Calculations on GeSiO4 (space group C2) (+0.75% uniaxial strain along [100]) with GGA-PBE yield a CBM effective mass of 0.60 m₀.
With r2SCAN+rVV10, we obtain for TaTeF$_2$ (space group P4/mmm, tetragonal) a V/N of 22.0 Å3/atom.
With rev-vdW-DF2, we obtain for WMoSTe$_3$ (space group P3m1, trigonal) ((0001) in-plane biaxial strain of -1%) an out-of-plane strain normal to (0001) of 0.464 %.
With MACE-MPA-0 (machine-learned potential), we obtain for ScNbC$_2$ (space group P4/mmm, tetragonal) a Debye temperature from elastic wave velocities of 759.3 K.
Calculations on NbWMoS6 (space group Cm) (+1.5% biaxial strain in the (010) plane) with PBE+D3(BJ) yield a V/N of 18.0 Å3/atom.
Calculations on Rb$_3$Fe$_2$O$_4$ (space group Fdd2, orthorhombic) with PBE+U yield a largest local spin magnetic moment μ$_{spin}$ of 4.190 μB.
With GGA-PBEsol, we obtain for Co$_6$Pd (space group C2/m, monoclinic) ((100) in-plane biaxial strain of -2%) a magnetic moment of 1.45 μB/atom.
With GGA-PBE, we obtain for RuAl$_2$ (space group I4/mmm, tetragonal) a V/N of 14.0 Å3/atom.
Calculations on SnHfO$_3$ (space group Pm-3m, cubic) with HSE06@PBE yield a calculated energy band gap of 2.76 eV.
Calculations on PdAl$_2$ (space group Fm-3m, cubic) with GGA-PBEsol yield a DOS within ~0.2 eV of E$_F$ of 0.383 states/eV per atom and an average Fermi velocity of 10.59 10⁵ m/s.
Calculations on MoReS$_2$Se$_2$ (space group P-6m2, hexagonal) ((0001) in-plane biaxial strain of +0.8%) with DFT-LDA yield a calculated energy band gap of 0.00 eV.
Calculations on CoRu (space group R-3m, rhombohedral) with r2SCAN+rVV10 (remark: not the ground state) yield a DOS within ~0.2 eV of E$_F$ of 1.249 states/eV per atom, an average Fermi velocity of 4.095 10⁵ m/s, a degree of spin polarisation around E$_F$ of -9.48 % and a largest local spin magnetic moment μ$_{spin}$ of 1.848 μB.